Calculated properties

C2CuN2Se2 in C2/m (at a pressure of 2 GPa) was studied in SOGGA11 (remark: doubtful), where its D(E) averaged from about 0.2 eV below to about 0.2 eV above E_F equals 0.365 states/eV per atom and its largest local magnetic moment (spin contribution) equals 0.000 Bohr magnetons.
Within PBEsol, CoCu11 in C2/m is found to have a V/N of 11.2 Å^3/atom.
Within v2-sregTM, Zr3Ru3Ge2Si in P-62m is found to have a D(E) averaged from about 0.2 eV below to about 0.2 eV above E_F of 0.457 states/eV per atom.
Within PET-OMAD-S (machine-learned potential), AgInSiSe4 in I-4 is found to have a lowest optical phonon frequency at Γ (imaginary shown as negative) of 48.29 cm-1.
KNaTl2Cl8 in I-4 was studied in DD-r2SCANH, where its theoretical direct band gap equals 4.885 eV.
Within PBEsol, C11b Cr2Al in I4/mmm (-2% uniaxial strain along [100]) is found to have a D(E) averaged from about 0.2 eV below to about 0.2 eV above E_F of 0.859 states/eV per atom, an average electron speed at the Fermi level of 2.738 10⁵ m/s, a strain energy E_s of 4.688 meV/atom and a uniaxial stress (tension positive) of -6.297 GPa.
Within PET-OMat-S (machine-learned potential), Pd4InGa5 in Cm (shear strain of +6.75% between the [010] and [100] directions) is found to have a strain energy E_s of 7.290 meV/atom and a shear stress σ_s of 2.008 GPa.
Within RPA@r2SCAN, KAl2TaO6 in R-3 is found to have a formation energy of -2.86 eV atom⁻¹.
Within PBEsol+DMFT, Fe5Co6In in Immm is found to have a maximum long-time d-shell magnetic moment in the paramagnetic phase of 2.441 Bohr magnetons and a maximum instantaneous local moment of a d shell of 2.688 Bohr magnetons.
Within HSE06, Co2Cu5Ni5 in C2/m (+1.5% (001) biaxial strain, out-of-plane dimension fixed) is found to have a spin polarization near E_F of -18.27 % and a largest local magnetic moment (spin contribution) of 2.246 Bohr magnetons.
Within rVV10, CSe2 in Pa-3 is found to have a lowest optical phonon frequency at Γ (imaginary shown as negative) of 25.78 cm-1.
W3MoO12 in I4mm was studied in LDA, where its formation energy equals -2.44 eV atom⁻¹.